First-principles data

HISS + transition-state theory with r2SCAN prefactors gives hydrogen interstitial (H_i) in amorphous In-Zn oxide with In:Zn = 2:1 (sample average) (remark: a learned potential made the glass; the activation energy is too high, to judge by measurements) a log10 of the defect diffusion coefficient in cm²/s at 100 °C, with the Fermi level at the CBM and trapping at charge -1 of -19.9, a log10 of the defect diffusion coefficient in cm²/s at 200 °C, with the Fermi level at the CBM and trapping at charge -1 of -16.0, a log10 of the defect diffusion coefficient in cm²/s at 300 °C, with the Fermi level at the CBM and trapping at charge -1 of -13.4 and a log10 of the defect diffusion coefficient in cm²/s at 400 °C, with the Fermi level at the CBM and trapping at charge -1 of -11.6.

PBE0-D3(BJ) gives the gas-phase reaction BF3 → BF2 + F (remark: not checked against measurements) an enthalpy of bond dissociation at 298 K of 691.0 kJ/mol and a molar reaction entropy Δ_rS_m at 298 K and 1 bar of 151 J/(mol K).